Computed values

PBEsol ΔSCF on r²SCAN+rVV10 geometries gives a surface O atom (bonded to 4 Mg, and to Al of the adsorbate; 0.3 Å above the adsorbate-free surface's top heavy atom) beside intact adsorbed AlMe2Cl on pristine MgO(100) (adsorption density 0.71 nm⁻²) (remark: its lab check passed, but had no case like this) a BE(O 1s) relative to E_vac of the surface prior to adsorption (single-line experimental calibration) of 535.00 eV and an O 1s BE shift from the substrate signal of 0.96 eV.
r²SCAN + T-matrix and Boltzmann transport predicts that Na on C's site in C (Fd-3m) (charge +1, 2 unpaired electrons, no free-carrier scattering, 1e20 defects/cm³) (remark: this method missed its lab check on dopants that give free carriers; leaves out scattering by the defect's spin or reorientation; rough, as its spin state depends on the k-points) has a lattice thermal conductivity at room temperature with defect scattering from the mass difference only of 1290 W m-1 K-1 and a lattice thermal conductivity κ_L at room temperature including only the force-constant perturbation of the defect of 575 W m-1 K-1.
LAK ΔSCF on r²SCAN geometries gives an O atom (of a hydroxyl; neighbours In at 2.06 Å (which has 6 O), In at 2.17 Å (6 O); H at 0.985 Å; 0.98 Å from the defect) at interstitial H (charge -1; as a hydroxyl; nearest metals In at 2.5 Å, In at 2.6 Å, In at 2.6 Å, Ga at 2.9 Å and In at 3.0 Å) in amorphous 1:2:1 indium-gallium-zinc oxide (remark: a learned potential made the glass; it may ionize in a larger cell; metals trap two of the electrons, and in HSE06 such forms are almost never as stable as charge +1; includes a lasting rearrangement of the glass; without the cell's charged background, about 0.2 eV higher per unit of positive charge) an O 1s binding energy relative to the average for oxygen in the defect-free film of 0.70 eV.
RPBE ΔSCF on r²SCAN+rVV10 geometries predicts that a C atom (bonded to 2 C and N) of intact adsorbed aniline on bare Cu(111) (coverage 1.14 per nm²) (remark: its lab check passed, but had no case like this) has a C 1s core-level binding energy relative to E_F (calibrated against one experimental peak) of 285.69 eV.
r²SCAN+rVV10 predicts that zinc blende Al0.67Sc0.33N with Be on 18.8% of the cation sites and compensating vacancies on 6.25% of the N sites (stress-free, one quasi-random Al23Sc16Be9N45 cell) has an effective CN of Al of 3.9, an average length of bonds to Al of 1.902 angstrom, an effective CN of Sc of 3.8, an average length of bonds to Sc of 2.074 angstrom, an effective CN of Be of 2.9 and an average length of bonds to Be of 1.680 angstrom.
r²SCAN+rVV10//rev-vdW-DF2 gives AlBrI2* → AlBrI* + I* on the Al-terminated Al3Ti(110) surface (remark: the same calculation in rev-vdW-DF2 missed its lab check) a barrier height from the adsorbed reactant to the transition state of 0.03 eV and a saddle-point energy with respect to the gaseous reactant of -2.39 eV.
rev-vdW-DF2//r²SCAN+rVV10 predicts that Co(CO)3(NO) on an a-HfO2 surface with an OH density of 6.7 nm⁻² (0.84 intact molecules per nm²) (remark: not checked against measurements; one small patch, and a learned potential made the glass) has an energy of adsorption, negative when adsorption is favorable of -0.51 eV.
r²SCAN+rVV10 predicts that single-atom Pd on a free-standing graphene monolayer with a C divacancy (remark: this method missed its lab check) has a binding energy at the global-minimum site with respect to the free atom, positive if bound of 5.01 eV, an energy at the penetration transition state, referenced to the free atom of -4.88 eV, an adsorption energy at the most stable site relative to bulk Pd, negative if more stable than the bulk of -0.57 eV, a formation energy of the pass-through transition state, referenced to bulk Pd of -0.44 eV, an energy of the most strongly bound site measured from the adatom state on the pristine sheet of -3.49 eV and a transition-state energy of through-layer migration, adatom on the pristine layer as reference of -3.36 eV.
ωB97M-V//ωB97X-D3(BJ) gives gaseous Hf(NEt2)3 (name: tris(diethylamido)hafnium) a ΔE for cation relaxation from the neutral equilibrium structure to a rearranged structure of -0.63 eV.
LDA predicts that anatase TiO2 co-doped with 1 Al and 1 V on Ti sites per 8 formula units (most stable of the configurations tested, unstressed P-42m structure, axes as in ideal anatase with a ≤ b, single-domain constant-strain values at 0 K) (remark: the same calculation in r2SCAN+rVV10 missed its lab check; functionals disagree on whether it's polar) has a mean static dielectric constant ε_0 of 58.4, a static dielectric constant ε_0 in the a direction of 71.6, a static permittivity in the b direction of 71.6 and a static permittivity ε_c of 31.8.
LAK gives an O vacancy in a stack of amorphous HfO2 between W(110) electrodes with 6.2 more O per nm² (1.4 Å from the electrode's outer plane at interface 2, at a site bonded to 1 Hf + 3 W, 8.8×10¹³ per cm²) (remark: one site in one model; not checked against measurements) a defect formation energy at the electrode Fermi level, referenced to O2 molecules of 4.76 eV, a reaction energy for O scavenging from this site by the electrode, interstitial incorporation in its interior (negative = exothermic) of 5.24 eV and a ΔE(O: this site → nearer interface), negative if favorable of 0.49 eV.
LAK + Boltzmann transport with a constant mean free path gives La4Al5Br2 (Cmmm, No. 65) (relaxed using the r2SCAN functional, c the shortest axis and b the longest) (remark: not checked against measurements) a Δρ_⊥/ρ_0 (orbital, averaged over three axes, Bλ = 100 T·nm) of 3.6 %, a Δρ_⊥/ρ_0 (orbital, averaged over three axes, Bλ = 1000 T·nm) of 82 %, an orbital Δρ/ρ (B ∥ I, three-axis average, Bℓ = 100 T nm) of 1.7 % and an orbital Δρ/ρ (B ∥ I, three-axis average, Bℓ = 1000 T nm) of 27 %.
PBEsol gives Mn at the coincidence interface of Cu(111) with W(110) (one solute atom per 1.11 nm², matched at 10:8 surface cells, rotated by 5.3°, W strained by -0.3% and -2.3%) (remark: the same calculation in r2SCAN missed its lab check; an idealized interface, with no sites tried inside the W; the conductor would break within itself first) a free-surface minus interface segregation energy per solute atom (Rice-Wang, negative = embrittling), with the solute on the W fracture surface of 0.41 eV.
rev-vdW-DF2 gives an ordered monolayer of the alcohol C12H26O (R-OH → RO* + H*, R = dodecyl, H* on a surface anion) on bare (-111) surface of the monoclinic polymorph of ZrO2 (coverage 4.51 molecules nm⁻², 2 per surface cell) (remark: not checked against measurements; protons moved, so the layer isn't quite the equation's product) a ΔE_rxn per molecule (vs uncoated surface + gas, negative if favourable) of -2.19 eV and an area-normalised energy of reaction between the uncoated substrate and the vapour (negative when exothermic) of -9.9 eV/nm².
RPBE on rescaled r²SCAN geometries gives a freestanding 0.72 nm (110) film of Al3Sc (Pm-3m, No. 221) (thickness 5 atomic layers, two Al-terminated surfaces, plus an ordered top-side H adlayer, areal density 4.2 at./nm²) (remark: not checked against measurements) a [E(slab + n H) − E(slab) − (n/2) E(H2)]/n without ZPE of -0.19 eV.
HSE06 gives a Si dangling bond (backed by three Si, a centre of the Pb family) near the interface of SiO2 on Si(110) (0.9 Å into the Si from interface 1, total charge 0, reaction: Si• + H2 → Si-H + H) (remark: one path at one site in one model; the released atom ends up bonded, not free; this method missed its lab check) an activation energy of the forward reaction of 0.97 eV, an activation energy of the reverse reaction of 0.88 eV and a ΔE = E_final − E_initial of 0.10 eV.
r²SCAN+rVV10 gives the reaction [C2H5O]* + Mo(PhEt)2 → [C2H5O]Mo(PhEt)* + PhEt (Mo(PhEt)2 = bis(ethylbenzene)molybdenum) at a full inhibitor layer of ethanol (bound by EtOH → C2H5O* + ½ H2; 5.9 per nm²), less one molecule per cell, on bare Mo(110) surface (lateral cell area: 1.54 nm²) (remark: not checked against measurements; a structure isn't fully relaxed; the reference layer relaxed to a lower form; the separated products may be too high) a net reaction energy with reactants and products at infinite separation of 0.01 eV.
r²SCAN-D4/SMD//B3LYP-D4 with no outer waters and a literature proton hydration energy gives the aqueous equilibrium [HfF(OH)(H2O)5]²⁺ ⇌ [HfF(OH)2(H2O)4]⁺ + H⁺ (remark: the same calculation in ωB97M-V/SMD missed its lab check; the method's mean absolute error on like measurements is 4.0 log units) a pKa (25 °C) of -0.2.
HSE06-D3(BJ)//r²SCAN+rVV10 gives the reaction Ge2H6 → GeH3* + GeH3* on adsorbate-free Ge(100) with p(2×2) dimer buckling (lateral cell area: 1.28 nm²) (remark: r2SCAN+rVV10 missed its lab check on barriers; a lower path may exist) an E_a from the adsorbed state of 1.01 eV and a TS energy relative to separated reactants of 0.21 eV.
HSE06-D3(BJ)//r²SCAN+rVV10 with a CCSD(T) cluster correction gives the etch step (*NH)(*O)2SiF + HF(g) + NH3(g) → (*NH)(*O)SiF2 + *OH + NH3(g) (HF breaking the Si-O back bond, with NH3 as the proton's relay; NH in place of one of the site's O neighbours) on α-cristobalite SiO2(101) slab terminated by 4.9 single Si–OH groups per nm² of surface (periodic slab with a lateral area of 1.63 nm²) (remark: r2SCAN+rVV10 missed its lab check on barriers; a barrierless path may exist; the saddle may be that of another motion) a barrier height relative to the separated reactants of -0.18 eV and a reverse energy barrier ΔE‡ relative to an intermediate of 0.18 eV.
binary-encounter-Bethe (BEB) theory on Hartree-Fock orbitals with an ωB97M-V threshold gives gaseous InMe2(OtBu) (name: (tert-butoxo)dimethylindium) (remark: not checked against measurements) a total electron-impact ionization cross section at 10 eV of 0.181 Å², a total electron-impact ionization cross section at 12 eV of 0.743 Å², a total electron-impact ionization cross section at 15 eV of 2.35 Å², a total electron-impact ionization cross section at 20 eV of 7.15 Å², a total electron-impact ionization cross section at 30 eV of 14.1 Å² and a total electron-impact ionization cross section at 50 eV of 20.4 Å².
PBE0-D3(BJ)/SMD//B3LYP-D4 gives the Si-O hydrolysis step in acidic wet etching of SiO2 (modeled by the Si(OSiH3)2Cl-OSiH3 cluster) with aqueous H3O⁺ (associative pathway, 3 additional explicit waters, etchant concentration 1 mol/L) (remark: this method missed its lab check; the change with temperature is unreliable; a lower path may exist; probably too high, as the hydronium must stay beside the bond) a log10 of the reaction rate per bond in 1/s from the Eyring equation at 80 °C with 1 M etchant of -6.3 and a log10 of the reaction rate per bond in 1/s from the Eyring equation at 160 °C with 1 M etchant of -4.7.
r2SCAN predicts that monoclinic (P21/c) ZrO2 with Al on 6.25% of the cation sites and compensating vacancies on 1.56% of the O sites (clamped to the polar phase's (111) plane at +2% biaxial strain, in its own lowest orientation, one quasi-random Zr30Al2O63 cell) (remark: not checked against measurements) has a calculated band gap (counting any defect levels) of 4.27 eV.
HSE06 on r²SCAN geometries gives an O atom (bonded to 2 Ga and 1 Zn; 2.92 Å from the defect) at an O vacancy holding two H (charge 0; as two H on metals; the missing O was bonded to 2 Ga and 1 Zn; nearest metals Ga at 1.8 Å, Zn at 2.0 Å, Zn at 2.5 Å, Zn at 2.6 Å and Zn at 3.5 Å) in amorphous Ga-Zn-O with Ga:Zn = 1:2 (remark: such values missed their lab check; a learned potential made the glass; includes a lasting rearrangement of the glass) a NQCC C_Q for ¹⁷O of 5.45 MHz.